Calculated properties

Task: estimate the PBE result for alpha-chromium.
Answer: ΔE$_{f}$ 0.0 eV per atom